Calculated properties

Q: What does r²SCAN+rVV10 give for Co-substituted polar orthorhombic ZrO2 with Co on 9.38% of cation sites and 4.69% of the O sites vacant to compensate it (zero pressure, one Zr29Co3O61 SQS)?
A: The V per cation is 33.76 Å3, the average anion off-centring along the polar direction, relative to the fluorite sites is 0.205 angstrom and the spin-only net moment per cell, calculation started from ferromagnetic alignment is 9 μ_B.

Task: estimate the r²SCAN+rVV10 result for Ca-Hf co-doped wurtzite Al0.67Sc0.33N with 2.08% Ca and 2.08% Hf on the cation sites (zero stress, one Al30Sc16HfCaN48 SQS supercell, coherent switching path through the planar layered-hexagonal structure).
Answer: cell volume per cation at the saddle point 22.44 Å3, c/a ratio in the transition-state geometry 1.292 and calculated electronic band gap (at the transition state) 2.07 eV

Task: estimate the r²SCAN+rVV10 result for wurtzite ZnO with 16.7% Mg on the cation sublattice ((0001) epitaxial film, biaxial strain of -3%, alloy modelled by one Zn40Mg8O48 SQS, spatially uniform P reversal passing through hexagonal BN-like layers).
Answer: cell volume per cation at the saddle point 23.13 Å3, c/a ratio in the transition-state geometry 1.734 and calculated electronic band gap (at the transition state) 1.45 eV

Q: What does r²SCAN+rVV10 give for polar Pca2₁ HfO2 with cation-site V and anion-site N fractions of 12.5% and 6.25% respectively (zero stress, one Hf28V4O60N4 SQS supercell, best unconstrained minimum-energy path found for switching 32 f.u.)?
A: The cell volume per cation at the saddle point is 33.41 Å3 and the calculated electronic band gap (at the transition state) is 2.14 eV.

Task: estimate the r²SCAN+rVV10 result for Ba-substituted polar orthorhombic Hf0.5Zr0.5O2 with Ba on 3.12% of cation sites and 1.56% of the O sites vacant to compensate it ((001) growth plane, -1% biaxial strain, disorder represented by a single quasi-random Zr16Hf15BaO63 supercell).
Answer: V per cation 33.37 Å3, average anion off-centring along the polar direction, relative to the fluorite sites 0.299 angstrom and mean in-plane stress (tensile positive) -4.5 GPa

Task: estimate the r²SCAN+rVV10 result for hexagonal wurtzite ZnO ((0001) film under -1% biaxial strain, lowest of the unconstrained polarization-reversal paths found, 48 f.u. reversed).
Answer: cell volume per cation at the saddle point 23.62 Å3, c/a ratio in the transition-state geometry 1.675 and calculated electronic band gap (at the transition state) 1.19 eV

Task: estimate the r²SCAN+rVV10 result for polar orthorhombic (Pca21) ZrO2 with Gd on 6.25% of the cation sites and compensating vacancies on 1.56% of the O sites ((111) film at 0% biaxial strain, one quasi-random Zr30Gd2O63 cell).
Answer: V per cation 34.45 Å3, average anion off-centring along the polar direction, relative to the fluorite sites 0.259 angstrom and mean in-plane stress (tensile positive) 0.5 GPa

Task: estimate the r²SCAN+rVV10 result for Ga0.75Sc0.25N in the NaCl (B1) structure containing 25% aluminum on the metal sites (zero pressure, one Ga24Sc12Al12N48 SQS).
Answer: V per cation 19.21 Å3

Task: estimate the r²SCAN+rVV10 result for wurtzite Al0.67Sc0.33N with 2.08% Gd on the cation sublattice (zero stress, one Al31Sc16GdN48 SQS supercell, best unconstrained minimum-energy path found for switching 48 f.u.) (remark: 4f levels left out).
Answer: cell volume per cation at the saddle point 23.63 Å3, c/a ratio in the transition-state geometry 1.526 and calculated electronic band gap (at the transition state) 3.07 eV

Task: estimate the r²SCAN+rVV10 result for wurtzite BeO with 25% Mg on the cation sublattice (zero pressure, one Be36Mg12O48 SQS).
Answer: V per cation 15.77 Å3, axial ratio c/a 1.584 and mean wurtzite internal parameter u 0.3846

Q: What does r²SCAN+rVV10 give for wurtzite Al0.75Sc0.25N with 8.33% In on the cation sublattice (zero pressure, one Al32Sc12In4N48 SQS)?
A: The V per cation is 23.22 Å3, the axial ratio c/a is 1.562 and the mean wurtzite internal parameter u is 0.3890.

Task: estimate the r²SCAN+rVV10 result for the tetragonal polymorph of HfO2 (P42/nmc) with cerium replacing 6.25% of the host cations (lattice-matched to the polar phase's (001) plane under -2% biaxial strain, own minimum-energy orientation, cation disorder from a single Hf30Ce2O64 SQS).
Answer: V per cation 33.16 Å3 and mean in-plane stress (tensile positive) -3.1 GPa